Relaxed structures from a DFT study of Ca on Ga's site next to interstitial H in Ga2O3 (C2/m)

They can include metastable forms and reference structures, such as a clean host or a free molecule. Learned potentials proposed many of the starting structures, and made any amorphous part.

A periodic cell (CaGa67HO102), relaxed in HSEsol:
171
Lattice="-3.3306 -4.5281 -11.1936 -1.3762 -12.0749 5.5968 -10.7897 6.0374 -5.5968" pbc="T T T"
Ga -13.399 1.508 -15.135
O -12.946 -4.542 -13.388
O -12.954 -1.513 -13.385
O -12.938 1.522 -13.375
Ga -10.118 -3.033 -12.843
Ga -10.099 -0.013 -12.85
O -9.126 -4.543 -12.558
O -9.13 -1.531 -12.546
Ga -13.32 -6.044 -12.233
Ga -13.305 -3.026 -12.245
Ga -13.27 0.002 -12.23
O -11.435 -6.057 -11.552
O -11.452 -3.018 -11.559
O -5.347 -4.537 -11.514
O -11.427 -0.006 -11.55
O -7.384 -6.037 -10.871
O -13.496 -4.532 -10.853
O -13.491 -7.56 -10.843
O -7.4 -3.052 -10.809
O -13.479 -1.511 -10.845
Ga -11.614 -10.591 -10.177
Ga -5.483 -6.06 -10.166
Ga -11.653 -4.508 -10.176
Ga -11.616 -1.5 -10.156
Ga -11.631 -7.564 -10.15
Ga -5.525 -3.026 -10.145
Ga -11.601 1.518 -10.148
O -9.765 -4.486 -9.89
Ga -8.827 -6.013 -9.754
O -3.608 -6.033 -9.815
O -9.723 -1.496 -9.83
O -9.716 1.51 -9.828
O -9.712 -7.578 -9.739
Ga -8.712 -9.13 -9.585
Ga -8.724 0.008 -9.552
Ga -8.751 -3.002 -9.534
O -11.997 -6.016 -9.053
O -11.965 -12.092 -9.01
O -11.999 -9.094 -9.046
O -5.857 -7.534 -8.978
O -11.97 -3.006 -9.009
O -5.865 -1.523 -8.999
O -11.964 0.009 -9.009
O -11.94 3.033 -8.999
O -5.897 -4.571 -8.94
H -7.221 -5.243 -8.367
O -8.067 -5.689 -8.057
O -8.115 -9.316 -7.914
O -8.267 -12.14 -7.778
O -8.289 -2.969 -7.774
O -8.255 0.021 -7.791
Ga -5.415 -10.576 -7.252
Ga -11.56 -9.086 -7.277
Ga -11.6 -6.013 -7.278
Ga -11.492 -3.013 -7.252
Ga -11.496 0.005 -7.25
Ga -5.411 -13.587 -7.238
Ga -5.327 -7.55 -7.218
Ga -5.311 -4.502 -7.185
Ga -5.405 -1.49 -7.242
Ga -11.477 3.019 -7.243
O -4.418 -12.084 -6.965
O -10.514 -10.566 -6.982
O -4.392 -9.086 -6.978
O -10.711 -7.536 -7.036
O -4.359 -6.024 -6.962
O -10.51 -4.545 -7.01
O -4.381 -2.977 -6.954
O -10.509 -1.502 -6.965
O -10.503 1.508 -6.959
O -10.5 4.529 -6.949
Ca -8.591 -7.535 -6.773
Ga -8.61 -13.61 -6.616
Ga -8.596 -10.607 -6.639
Ga -8.645 -4.415 -6.552
Ga -2.498 -3.005 -6.618
Ga -8.613 -1.461 -6.631
Ga -8.605 1.524 -6.639
O -6.703 -4.485 -5.97
O -6.727 -1.496 -5.952
O -6.728 1.511 -5.951
O -6.73 -13.615 -5.937
O -6.702 -10.612 -5.937
O -12.827 -9.072 -5.927
O -6.555 -7.524 -5.862
O -12.846 -6.001 -5.921
O -8.769 -12.116 -5.238
O -8.734 -9.2 -5.2
O -8.738 -5.854 -5.22
O -2.681 -4.523 -5.242
O -8.771 -2.966 -5.227
O -2.671 -1.497 -5.233
O -8.771 0.013 -5.245
O -8.768 3.016 -5.249
Ga -6.888 -12.079 -4.555
Ga -6.887 -9.059 -4.561
Ga -12.951 -7.538 -4.552
Ga -6.872 -6.032 -4.559
Ga -6.871 -3.007 -4.56
Ga -6.892 0.007 -4.565
Ga -6.899 3.012 -4.563
O -11.042 -7.538 -4.257
O -5.01 -15.114 -4.199
O -4.992 -12.096 -4.219
O -4.99 -9.07 -4.205
O -4.979 -6.019 -4.209
O -11.09 -4.512 -4.244
O -4.978 -3.008 -4.231
O -11.078 -1.504 -4.245
O -4.998 0 -4.224
O -11.079 1.519 -4.236
Ga -10.075 -9.069 -3.964
Ga -4.018 -7.549 -3.953
Ga -10.08 -6.01 -3.965
Ga -10.081 3.018 -3.951
Ga -4.012 -13.601 -3.933
Ga -4.017 -10.581 -3.938
Ga -3.993 -4.52 -3.942
Ga -10.107 -3.009 -3.937
Ga -3.997 -1.5 -3.95
Ga -10.101 0.005 -3.95
O -7.208 -10.581 -3.395
O -7.269 -7.537 -3.408
O -7.197 -4.503 -3.408
O -7.239 -1.506 -3.422
O -7.247 1.502 -3.41
O -3.52 -13.575 -2.178
O -3.542 -10.569 -2.176
O -9.644 -9.054 -2.192
O -3.546 -7.547 -2.189
O -9.638 -6.028 -2.197
O -3.526 -4.52 -2.187
O -9.63 -3.021 -2.186
O -3.528 -1.511 -2.192
O -3.546 1.49 -2.174
Ga -6.779 -7.536 -1.655
Ga -6.796 -1.514 -1.667
Ga -6.769 -10.554 -1.639
Ga -6.768 -4.519 -1.646
O -5.792 -9.042 -1.354
O -5.783 -6.03 -1.372
O -5.79 -12.068 -1.346
O -11.88 -4.527 -1.35
O -5.791 -3.004 -1.322
Ga -9.978 -7.544 -1.059
Ga -3.879 -3.023 -1.055
Ga -3.909 -12.068 -1.017
Ga -3.898 -9.05 -1.036
Ga -3.887 -6.04 -1.046
Ga -9.98 -4.529 -1.042
Ga -3.892 -0.011 -1.046
O -2.023 -9.051 -0.356
O -8.115 -7.553 -0.369
O -2.025 -6.033 -0.36
O -8.102 -4.522 -0.363
O -2.012 -3.012 -0.342
O -10.151 -6.047 0.336
O -4.052 -4.518 0.331
O -4.074 -10.548 0.369
O -4.061 -7.542 0.361
Ga -2.184 -7.551 1.03
Ga -2.199 -10.559 1.051
Ga -2.19 -4.531 1.053
O -6.4 -6.08 1.307
O -6.386 -9.065 1.368
Ga -5.396 -10.564 1.661
Ga -5.39 -7.562 1.657
O -2.524 -12.075 2.204
O -2.535 -9.054 2.193
O -2.488 -6.051 2.171
Ga -2.068 -12.074 3.964
